r2SCAN+rVV10 predicts that HfCl4 adsorbed on a full inhibitor layer of CF3COOH (bound by CF3COOH + OH* → C2O2F3* + H2O; 4.2 per nm²) on amorphous HfO2 with 6.7 OH/nm² (1.19 nm² cell) (remark: one patch of a glass that a learned potential made) has a shortest chlorine–hydrogen distance, from the molecule to the surface of 2.43 Å, a height of the precursor's Hf relative to the undisturbed layer's topmost non-H atom of 0.9 Å and a sum of the Bader net atomic charges over the adsorbed molecule of 0.06 e.